cubic La(100) slab (Im3̄m, no. 229), top layer La, then La
functional: DFT (r2SCAN)
workfunction: 2.65 eV
expt.: La (P63/mmc): work function 3.3 eV (value at 0 K)

Sc4Zn2InGa (R-3m), (0001) surface, ending in Zn over Sc
functional: DFT (r2SCAN)
workfunction: 4.28 eV